Calculated properties

We ran GGA-PBEsol on Al3Cd2InO8 (#166) and found that its static dielectric constant is 10.4. We ran r²SCAN on Hf2ZrS6 (Cm) (+2% uniaxial strain along [100], other dimensions held) and found that its static dielectric constant is 33.8. When O6PbSr2Zr (#14) is calculated with GGA-PBEsol, the static dielectric constant is 25.8. When GeMg4N8Si3 (#1) ([010] axis strained uniaxially by +1.2%) is calculated with r²SCAN, the static dielectric constant is 8.5. When Cl6HgMgZn (#8) is calculated with LDA+U, the static dielectric constant is 8.0. When AlNaSSe (#5) is calculated with GGA-PBEsol, the static dielectric constant is 9.5. We ran r²SCAN on Mg4O5Zn (#166) and found that its static dielectric constant is 12.0. We ran r²SCAN on AsS3ScSe (#1) (same cell size and shape as GaAsS3Se) and found that its static dielectric constant is 10.2.